Formula; Space group; Method; Formation energy per atom [eV/atom]
C3 N1 Nb4; Pm-3m, cubic; MACE-MPA-0 (machine-learned potential); -0.67